First-principles data

1. ordered WGe0.5Si1.5 (space group Cm): PBEsol polycrystalline longitudinal elastic wave velocity vl 6.685 km/s, isotropic aggregate VS 4.216 km/s, Debye temperature from elastic constants 576.7 K
2. AlGaV2O8 (space group Cm): r2SCAN-L (remark: doubtful) effective mass of electrons 2.26 m_e
3. Pb2Sn2SeS2Te (space group Cm): HISS cell volume per atom 28.6 Å³/atom
4. rhombohedral Sb (space group R-3m), +1% biaxial strain in the (11-20) plane: LDA E(ε) − E(0) 1.496 meV atom⁻¹, half-trace of the in-plane stress tensor (compression negative) 0.805 GPa
5. Ba2AuSb (space group Amm2): rVV10 N(E) within ~0.2 eV of EF 0.373 states/eV per atom, average vF 2.373 10⁵ m/s
6. ZnCdSSe (space group Cm): HSE06 cell volume per atom 24.3 Å³/atom
7. Nb4CN (space group Cmmm), on the lattice of Hf4CN: HSE06 calculated band gap Eg 0.00 eV
8. SnCdSe2 (space group Pmmn), on the lattice of SnZnSe2: r2SCAN reflectivity at 589 nm 43.64 %, refractive index at 589 nm 3.950, refractive index at 193 nm 1.661, absorption index k at 193 nm 2.106
9. Ca3CdO4 (space group Pmmm), -1% biaxial strain in the (001) plane: r2SCAN lowest optical phonon frequency at Γ (imaginary shown as negative) 110.9 1/cm, average high-frequency dielectric constant 3.927, n_avg (long-wavelength limit, mean over directions) 1.982
10. TaPt2 (space group I4/mmm): HSE06 formation energy per atom -0.94 eV atom⁻¹
11. Ba3Lu2O7 (space group I4/mmm), +2% biaxial strain in the (110) plane, other dimensions held: r2SCAN average nearest-neighbour interatomic distance 2.326 Å, minimum distance from Ba to its nearest neighbors 2.673 Å, distance from Ba to its farthest first-shell neighbor 3.098 Å
12. CuHg2AlS4 (space group I-4): PBEsol (remark: without LO-TO splitting) highest-frequency Γ mode without LO–TO splitting 427 1/cm
13. CaTiTeO6 (space group P312): r2SCAN cell volume per atom 12.8 Å³/atom
14. TiCu2Si (space group F-43m): r2SCAN ρ_calc 6.513 g cm⁻³, average nearest-neighbour interatomic distance 2.562 Å, lattice parameter a 5.916 Å, ⟨dNN⟩ (Si site, 8-fold coordination) 2.562 Å
15. ordered Mg0.75Cd0.25Se (space group R-3m): PBEsol n_avg (long-wavelength limit, mean over directions) 2.771
16. Mn5Mo (space group C2/m): LDA (remark: doubtful) net spin moment 1.17 μB/atom
17. Ba3SrHf2SeS7 (space group P1): r2SCAN (remark: doubtful) hole effective mass (harmonic mean over directions) 2.008 m_e
18. V2Ni2PtPd (space group Pmm2), -1.5% biaxial strain in the (100) plane, other dimensions held: r2SCAN+SOC N(E) within ~0.2 eV of EF 0.783 states/eV per atom, E(ε) − E(0) 10.29 meV atom⁻¹, half-trace of the in-plane stress tensor (compression negative) -8.903 GPa
19. BN (space group F-43m), +1% biaxial strain in the (111) plane: r2SCAN lattice parameter a 3.635 Å, ρ_calc 3.431 g cm⁻³, average nearest-neighbour interatomic distance 1.562 Å, minimum distance from N to its nearest neighbors 1.562 Å, distance from N to its farthest first-shell neighbor 1.578 Å, relative change in the (111) interplanar spacing -0.159 % [expt.: unstrained BN (cubic (fcc), F-43m): a = 3.615 Å; unstrained BN (zincblende, F-43m): density 3.49 g/cm³ (ceramic, sintered compact)]
20. Cs2LiTlCl6 (space group Fm-3m): PET-OMat-S (machine-learned potential) cell volume per atom 29.8 Å³/atom
21. Co3NiRu4 (space group Im-3m): HSE06 net spin moment 1.97 μB/atom
22. In2GaAl2Sb5 (space group Imm2): GW (G0W0@PBEsol) calculated band gap Eg 0.90 eV
23. Li4Si2SeS5 (space group P1): HSE06 cell volume per atom 20.1 Å³/atom
24. HfZrSi2O8 (space group I-4), -2.4% biaxial strain in the (001) plane: r2SCAN E(ε) − E(0) 18.88 meV atom⁻¹, half-trace of the in-plane stress tensor (compression negative) -13.14 GPa